underdense amorphous InGaZnO<sub>4</sub> of density 5.24 g/cm³, O atom (bonded to 2 In, 1 Ga and 1 Zn; 2.40 Å from the defect) at an O vacancy holding one H (charge +1; as H on metal; the missing O was bonded to 2 In, 1 Ga and 1 Zn; nearest metals Ga at 1.8 Å, Zn at 2.0 Å, In at 2.5 Å, In at 3.1 Å and In at 3.7 Å) / r²SCAN (remark: such values missed their lab check; a learned potential made the glass) / C_Q(¹⁷O): 1.67 MHz / electric-field-gradient (EFG) asymmetry η: 0.28